First-principles data

Calculations on Ba substituting for Cs in CsI3 in Pnma (25% Ba) with DFT-PBE yield a total spin moment per cell of 1 μB and a maximum site-projected spin moment of 0.261 μB.

With DFT-PBE, we obtain for Sb at the Ge position in GeSi2N4 in Cc (1 out of 4) a total spin moment per cell of 0.926 μB and a maximum site-projected spin moment of 0.177 μB.

Calculations on Ge substituting for Ga (next to 1 In and 3 Se) in In2Ga2SSe3 in P3m1 (under +1% of biaxial strain in the (0001) plane (on the ordered crystal's own axes), 1 in 8) with r²SCAN+rVV10 (remark: doubtful: the moment doesn't fit the electron count, so bands are partly filled on this k-mesh) yield a total spin moment per cell of 0.700 μB and a maximum site-projected spin moment of 0.109 μB.

With DFT-PBE, we obtain for a neutral N vacancy (site 6 of 8) in Ge3Si3N8 in Pm (28-atom cell) (remark: doubtful) a total spin moment per cell of 0.169 μB and a maximum site-projected spin moment of 0.036 μB.